Computed values

crystal; symmetry; functional; calculated band gap with spin-orbit coupling [eV]
Cu₄Mg₂HfTiO₈; #5; r²SCAN; 1.67